Computed values

When a neutral Ti$_{\mathrm{Hf}}$ center in HfTi$_{2}$CN$_{2}$ (space group Imm2, #44) (supercell of 30 atoms) is calculated with r²SCAN, the average nearest-neighbor outward relaxation at the defect site is -0.033 Å and the maximum change in position of a host atom is 0.046 Å. We ran SevenNet-l3i5+D3(BJ) (machine-learned potential) on a nanosheet of ZrHfSSe$_{3}$ (space group Pm, #6) (layer count 1) and found that its formation enthalpy is -1.3 eV/atom.